Computed values

Calculations on TaNaN2 (space group R-3m) with PBEsol yield a bulk modulus K of 144 GPa.